Crystal; Space group; Method; Formation energy [eV per atom]
tetragonal W₇Nb; No. 115; PET-MAD-S 1.6 (machine-learned potential); 0.09
MoTaN2; P63/mmc; MACE-MPA-0 (machine-learned potential); -0.69